{"compound": "MnTi3S6", "space_group": "R-3", "method": "r2SCAN meta-GGA", "bulk modulus [GPa]": 57}
{"compound": "BaPd2Zn9", "space_group": "I41/amd", "method": "r2SCAN meta-GGA", "bulk modulus [GPa]": 82}